Within HSE06 hybrid DFT, the oxygen-oxygen pair (O_{N}–O_{N}) in h-boron nitride (P6_3/mmc) (at the measured lattice, charge +1, spin 1/2, about Cs symmetry, nucleus: O with 3 B at 1.45 to 1.56 Å, part of the defect, 1.56 Å from the atom with the most spin, mean of 2 alike) is found to have an atomic p spin population ρp (PAW sphere) of 0.023 electrons.
The zinc-zinc pair (Zn_{Al}–Zn_{Al}) in alpha-aluminum(III) oxide (R-3c) (charge -1, spin 1/2, about C1 symmetry, nucleus: O with 2 Al at 1.86 to 1.96 Å and 2 Zn at 1.96 to 2.08 Å, with the most spin) was studied in HSE06 hybrid DFT (remark: HSE06, which gave the structure, may spread the hole too far), where its atomic p spin population ρp (PAW sphere) equals 0.415 electrons.
Within HSE06 hybrid DFT, Nb on Hf's site next to Si on Hf's site in monoclinic HfO2 (P21/c) (charge -2, spin 1/2, about C1 symmetry, nucleus: O with 1 Si at 1.65 Å, 1 Hf at 2.11 Å and 1 Nb at 2.16 Å, 2.16 Å from the atom with the most spin) (remark: may be spin-contaminated) is found to have an atomic p spin population ρp (PAW sphere) of -0.030 electrons.
Within HSE06 hybrid DFT, the carbon-zirconium pair (C_{O}–Zr_{Si}) in low quartz (silicon(IV) oxide) (charge +1, spin 1/2, about C1 symmetry, nucleus: O with 2 Si at 1.60 to 1.62 Å, 2.88 Å from the atom with the most spin) (remark: a lower, rearranged state exists) is found to have an atomic p spin population ρp (PAW sphere) of 0.015 electrons.
Si on Zr's site next to interstitial O in monoclinic ZrO2 (P21/c) (charge +1, spin 1/2, about C1 symmetry, nucleus: O with 1 Si at 1.78 Å and 2 Zr at 2.10 to 2.22 Å, 2.3 Å from the atom with the most spin) was studied in HSE06 hybrid DFT, where its atomic p spin population ρp (PAW sphere) equals 0.065 electrons.
Within HSE06 hybrid DFT, the beryllium-phosphorus pair (Be_{Ga}–P_{N}) in wurtzite gallium mononitride (P6_3mc) (charge 0, spin 1/2, about Cs symmetry, nucleus: Be with 3 N at 1.73 to 1.74 Å and 1 P at 2.25 Å, part of the defect, 2.25 Å from the atom with the most spin) is found to have an atomic p spin population ρp (PAW sphere) of 0.019 electrons.
The germanium-magnesium pair (Ge_{Al}–Mg_{Al}) in 2H-aluminium nitride (charge -1, spin 1/2, about C1 symmetry, nucleus: N with 3 Al at 1.86 to 1.88 Å and 1 Ge at 1.99 Å, 1.99 Å from the atom with the most spin) was studied in HSE06 hybrid DFT (remark: this charge is never the stable one), where its atomic p spin population ρp (PAW sphere) equals 0.086 electrons.